First-principles data

- zircon-type ZrSiO4, P substituting for Si, charge -1, Cs symmetry: r2SCAN mean distance from P to 3 O neighbours (for the defect's P) 1.579 Å, net spin moment 0 μB
- RhAl (Pm-3m), in shear on (110) along [1-11], other stresses relaxed: r2SCAN volume change (at 21% shear strain) 1.9 %, volume change (at 24.5% shear strain) 2.3 %, volume change (at 28% shear strain) 2.8 %, volume change (at 31.5% shear strain) 3.4 %
- NH2/NH-terminated β-Si3N4(0001) (6.0 and 6.0 nm⁻², respectively), reaction N-H* + AlHMe2 → N-AlMe2* + H2 (first ligand exchange), 1.50 nm² cell: r2SCAN+rVV10 (remark: this method missed its lab check on barriers) activation barrier (from the adsorbed state) 1.14 eV, transition-state energy (relative to the separated reactants) -0.52 eV, reverse barrier (from the adsorbed products) 0.70 eV
- solution-phase oxidation of the Ge-Ge linkage of GeH(GeH3)(OH)-GeH3 (a molecular cluster representing germanium) by CH3C(O)OOH together with HF in water, 3 further explicit waters, etchant at 1 mol/L, its parts already together, multistep oxidation: PBE0-D3(BJ)/SMD//B3LYP-D4 (remark: this method missed its lab check; the vibrations don't confirm a saddle) Gibbs energy of the first transition state relative to the separated reactants (Ge-O forms and H transfer, 25 °C) 42.7 kJ/mol
- a-In2O3, In atom (with a share of the trapped electrons; neighbours O at 2.21, 2.23, 2.26, 2.26 and 2.53 Å; nearest metal In at 3.12 Å; 1.76 Å from the defect) at an O vacancy (charge 0; the missing O was bonded to 4 In; nearest metals In at 1.8 Å, In at 1.9 Å, In at 2.2 Å, In at 2.9 Å and In at 3.5 Å): LAK on r2SCAN geometries (remark: such values missed their lab check, which had only other elements; a learned potential made the glass; it may ionize in a larger cell) quadrupole coupling C_Q of ¹¹⁵In 145 MHz, field-gradient asymmetry η 0.48
- SiHClI2 + HI → SiHI3 + HCl (gas-phase protonolysis): PW6B95-D3(BJ)//ωB97X-D3(BJ) (remark: the same calculation in ωB97M-V missed its lab check on activation energies) activation enthalpy at 298 K (from separated reactants, singlet path) 154.8 kJ/mol
- initially clean Cu(111) with 9.1 F atoms added per nm², recoil ejection of Cu from the surface, kick along the outward normal to the Cu atom, which has 9 Cu-Cu and 2 Cu-F bonds to the surface and lies 1.33 Å below the highest atom, 0.66 nm² cell at 0 K: r2SCAN molecular dynamics (remark: this method missed its lab check on differences between elements' cohesive energies; may be off, as the trajectory didn't conserve energy well; it probably has to squeeze past another atom) threshold recoil energy 5.82 eV, ratio of the threshold recoil energy to the frozen-atom removal energy 1.26
- reaction Ru(acac)3* → Ru(acac)2* + acac* on Al/Ru-terminated RuAl(110), acac: acetylacetonate: r2SCAN+rVV10//rev-vdW-DF2 (remark: this method puts whole depositions too far uphill; the slab's lower magnetic state isn't used) reaction energy (each species adsorbed separately) -1.20 eV
- a-InGaZnO4 model prepared by cooling at 3 K/ps, O atom (bonded to 1 Ga and 3 Zn; 3.00 Å from the defect) at an O vacancy holding one H (charge -1; as H on metal; the missing O was bonded to 2 In and 1 Zn; nearest metals In at 1.8 Å, In at 1.9 Å, Zn at 2.2 Å, Ga at 3.3 Å and Zn at 3.5 Å): LAK on r2SCAN geometries (remark: such values missed their lab check; a learned potential made the glass; it may ionize in a larger cell; metals trap two of the electrons, and in HSE06 such forms are almost never as stable as charge +1) quadrupole coupling C_Q of ¹⁷O -2.77 MHz
- the reaction TiCpCl3* + SiI3* → TiCpCl2* + SiClI3* on Si-terminated C49-TiSi2(021) (axes a < c < b): optB88-vdW//rev-vdW-DF2 (remark: this method puts whole depositions too far uphill; an adsorbed state has a lower form, perhaps behind a barrier; the surface itself rearranges; an adsorbate has partly split) reaction energy (each species adsorbed separately) -0.41 eV
- Co(CO)3(NO)_ads → Co(CO)3_ads + NO_ads on the Co/Si-terminated (100) face of CoSi (areal density of preadsorbed Si = 13.7 nm⁻²), 1.17 nm² cell: harmonic transition-state theory on r2SCAN+rVV10//rev-vdW-DF2 (remark: the same calculation in rev-vdW-DF2 missed its lab check on clean surfaces' barriers; the surface itself rearranges; the slab's lower magnetic state isn't used; may be too fast, as any rise to the separated fragments isn't counted) log10 of the reaction probability per collision from the gas (300 °C) 0.0
- β-Ga2O3 film (C2/m phase, (100) orientation, free-standing, 6 cation layers), indexed on a 12.2 × 3.0 × 5.8 Å cell, 2×1 cell, bare, doped with 1 Sn for Ga and 1 N for O per 35 Å² cell, dopants in the second cation layer: LDA on r2SCAN+rVV10 geometries (remark: the same calculation in r2SCAN+rVV10 missed its lab check) segregation energy from the film's middle (negative if favorable) -0.091 eV per Sn